DFT results

Ca2HgF6 in Immm, orthorhombic, (001) in-plane biaxial strain of +2.4%
functional: DFT (r2SCAN)
calculated band-gap energy: 3.72 eV

MgSn2S3 in P-3m1, trigonal
functional: WC
remark: doubtful: it includes the strain energy of another functional's geometry
formation energy: -0.76 eV/atom

Au2In2B in Immm, orthorhombic, with the lattice vectors of Ir2In2B
functional: hybrid DFT (HSE06)
DOS within ~0.2 eV of EF: 0.280 states/eV per atom

Bi2OSeCl2 in Cm, monoclinic
functional: MACE-MPA-0+D3(BJ) (machine-learned potential)
volume: 24.7 Å³/atom

Ba2Mg3Si in R-3m, rhombohedral
functional: hybrid DFT (HSE06)
incompressibility: 30 GPa

In2CH2 in P-3m1
functional: RPA@r2SCAN
formation energy: 0.65 eV/atom

HfTiSn2C4 in P3m1, trigonal
functional: optPBE-vdW
volume: 15.8 Å³/atom

CdSiAsN in I212121, orthorhombic
functional: DFT (r2SCAN)
remark: doubtful: the cell and its end members may not have kept one structure
mixing enthalpy with respect to I-42d CdSiAs2 and I-42d CdSiN2: 187.2 meV atom⁻¹

Ga4Al3Sb4As3 in R3m
functional: HISS+SOC
calculated Eg (direct): 0.382 eV

ZnAsP in Cm, monoclinic
functional: DFT-PBEsol
⟨d⟩ from the Zn site to its 12 NNs: 3.026 Å

In2Al2PAs3 in R3m
functional: HISS
lowest optical phonon frequency at Γ (imaginary shown as negative): 49.17 1/cm

La2Co2RhNi in C2/m, monoclinic
functional: DFT-PBEsol
formation energy: -0.29 eV/atom